First-principles data

In2GaTe2Se [Immm, no. 71], under 1 GPa pressure | DFT (r2SCAN) | atomic volume: 26.6 Å^3/atom